Task: estimate the HSE06 result for Ga substituting for Zr in monoclinic zirconia (P2<sub>1</sub>/c, monoclinic) (charge +2, spin 3/2, about C1 symmetry, nucleus: Zr with 7 O at 2.02 to 2.29 Å, 2.29 Å from the atom with the most spin) (remark: a lower, rearranged state exists; the isotropic part is numerically unsure by about 3 MHz; the isotropic part lacks core polarization).
Answer: isotropic ⁹¹Zr hyperfine coupling a 6.13 MHz